Computed values

alpha-quartz silica in P3221, Cr interstitial
functional: r2SCAN with HSE06 band edges
remark: a lower state may be missing; less sure for a partly filled d or f shell; an unsure finite-size correction; the carriers may be the host's own; a charge may not be stable; the host's gap may be too narrow
transition level above valence band (+3/+2): 0.67 eV
transition level below conduction band (+3/+2): 7.12 eV

wurtzite-structure AlN containing 8.33 at.% calcium and 8.33 at.% silicon relative to total cations, (0001) film at +3% biaxial strain, one quasi-random Al40Ca4Si4N48 cell
functional: DFT (LDA)
remark: not checked against measurements
longitudinal sound speed along c at open circuit: 9.68 km/s

fluorite CoSi2 Σ17 (1 -5 5)/(-7 -1 1) asymmetric 61.9° grain boundary doped with interstitial oxygen, site ranked 11 of 77 from the most stable by a learned potential, 0.99 solute atoms per nm²
functional: DFT-PBEsol
remark: not checked against measurements; may depend on the cell's size
segregation energy from its most stable site in bulk CoSi2 (negative if bound): -0.48 eV

the reaction HF* → F* + H* on Mo(110) precovered with 7.1 F per nm², 1.12 nm² cell
functional: optB88-vdW//rev-vdW-DF2
remark: not checked against measurements; the layer rearranges into a higher form than its reference, and a lower one may exist; an adsorbed state may be short-lived
reaction energy (each species adsorbed separately): -1.14 eV

free film of polar orthorhombic (Pmn21) HfO2, with water at a chemical potential of -1.5 eV from a free molecule's energy at 0 K, from bulk and surface energies alone
functional: one-shot HSE06 on r2SCAN+rVV10 orbitals and geometries
remark: the same calculation in r2SCAN+rVV10 missed its lab check; rough under about 2 nm
thickness below which it is more stable than the monoclinic (P21/c) phase (at that phase's density): 1.0 nm

aqueous-phase peracetic acid oxidation of the Si-Ge bond in a Si(GeH3)3-GeH3 cluster representing SiGe, 3 further explicit waters, etchant at 1 mol/L, one-step oxidation
functional: B3LYP-D4/C-PCM
remark: this method missed its lab check; ωB97M-V's barriers for Ge and SiGe are far above those from measured etch rates
Gibbs energy rise at 25 °C (between the two points that set ωB97M-V's barrier): 120.0 kJ/mol

amorphous mixed oxide of indium, gallium and zinc in the atomic proportions 2:2:1, Ga atom (bonded to 4 O at 1.81 to 1.87 Å) (the higher in coupling of 2 such), defect-free, quenched sample 3
functional: r2SCAN with semicore states
remark: such values missed their lab check; a learned potential made the glass
quadrupole coupling C_Q of ⁷¹Ga: -14.4 MHz

amorphous mixed oxide of indium, gallium and zinc in the atomic proportions 4:1:1, Ga atom (bonded to 4 O; 3.68 Å from the defect) at interstitial H (charge -1; as a hydroxyl; nearest metals Zn at 2.5 Å, In at 2.8 Å, In at 2.8 Å, Ga at 3.0 Å and Ga at 3.1 Å)
functional: LAK on r2SCAN geometries
remark: such values missed their lab check; a learned potential made the glass; it may ionize in a larger cell; metals trap two of the electrons, and in HSE06 such forms are almost never as stable as charge +1
quadrupole coupling C_Q of ⁷¹Ga: 22.5 MHz